a-Ta2O5 with an OH site density of 4.7 sites/nm², reaction [C2H5O]* + HfCl4 → Cl* + [C2H5O]HfCl3 at a full inhibitor layer of ethanol (bound by EtOH + OH* → C2H5O* + H2O; 4.7 per nm²), 1.27 nm² cell
functional: ωB97M-V//r2SCAN+rVV10
remark: not checked against measurements; one patch of a glass that a learned potential made; the slab has a lower form
reaction energy from the separated reactants to the separated products: 0.09 eV

elementary step *BN → *B + *N on Mo(110)
functional: rev-vdW-DF2
remark: not checked against measurements
reaction energy E_rxn, non-interacting separate adsorbates: 0.49 eV

reaction Mo((CH3)3CN)(NH)* → Mo((CH3)3CNH)N* on Mo/N-terminated β-Mo2N(001)
functional: rev-vdW-DF2
remark: this method puts whole depositions too far uphill; the program warned about an electronic state
reaction energy E_rxn, non-interacting separate adsorbates: 0.65 eV

a-Si3N4 with 4.3 NH2/nm² and 4.3 NH/nm², reaction [C5H7O2]* + MoO2Cl2 → Cl* + [C5H7O2]MoO2Cl at a full inhibitor layer of acetylacetone (enol) (bound by Hacac + NH2* → C5H7O2* + NH3; 3.4 per nm²), 1.16 nm² cell
functional: r2SCAN+rVV10
remark: not checked against measurements; its edge-sharing tetrahedra may be unusually reactive; one patch of a glass that a learned potential made; the slab has a lower form
final-state energy with products adsorbed, relative to reactants at infinite separation: 0.10 eV
reaction energy from the separated reactants to the separated products: -0.03 eV